Calculated properties

Q: What does GGA-PBEsol give for the Zr-Co-Ag compound Zr2Co2Ag [#71]?
A: The near-Fermi-level density of states (DOS, window half-width ≈ 0.2 eV) is 0.900 states/eV per atom, the spin polarization near the Fermi level is -3.33 %, the Voigt–Reuss–Hill shear modulus is 34.80 GPa, the E_Hill is 97.12 GPa, the maximum atom-resolved spin moment is 0.169 Bohr magnetons and the VRH Poisson's ratio is 0.395.

Q: What does GGA-PBEsol give for FeCo2Pb [Fm-3m] (on the lattice of FeCo2Ge)?
A: The near-Fermi-level density of states (DOS, window half-width ≈ 0.2 eV) is 1.547 states/eV per atom, the avg. Fermi velocity vF is 1.780 10⁵ m/s, the spin polarization near the Fermi level is -75.15 % and the maximum atom-resolved spin moment is 2.612 Bohr magnetons.

Task: estimate the rSCAN result for the Cd-La-Y compound Cd4LaY [#216].
Answer: near-Fermi-level density of states (DOS, window half-width ≈ 0.2 eV) 0.762 states/eV per atom

Task: estimate the DFT-LDA result for In2Al2NAsSb2 [#42].
Answer: near-Fermi-level density of states (DOS, window half-width ≈ 0.2 eV) 0.100 states/eV per atom

Q: What does DFT-LDA give for ZrMoZn4 [F-43m] (-0.5% biaxial strain in the (111) plane)?
A: The near-Fermi-level density of states (DOS, window half-width ≈ 0.2 eV) is 0.465 states/eV per atom, the strain-induced change in total energy is 0.669 meV atom⁻¹ and the average in-plane stress (tensile positive) is -1.619 GPa.

Task: estimate the rMS-RPBEl result for Al3BN2As2 [#156].
Answer: near-Fermi-level density of states (DOS, window half-width ≈ 0.2 eV) 0.094 states/eV per atom

Q: What does r²SCAN give for the W-Ag compound W4Ag [#87] (remark: doubtful: the average over energy may be far from the value at the Fermi level itself, and can even change the other way)?
A: The near-Fermi-level density of states (DOS, window half-width ≈ 0.2 eV) is 0.715 states/eV per atom.

Task: estimate the r²SCAN result for Ag3Cu [I4/mmm].
Answer: near-Fermi-level density of states (DOS, window half-width ≈ 0.2 eV) 0.269 states/eV per atom, avg. Fermi velocity vF 13.03 10⁵ m/s, direction-averaged ωp 9.040 eV, unscreened plasma energy in the basal plane 9.009 eV, c-axis Drude plasma frequency 9.102 eV and ⟨ρλ⟩ (orientational average) 8.318 10⁻¹⁶ Ω m²